Computed values

compound; space group; method; formation energy [eV per atom]
LiAsF₆; C2/m, monoclinic; RPA@r2SCAN; -2.56
Mg₂Hg₅S₇; R3m, rhombohedral; HSE06; -0.62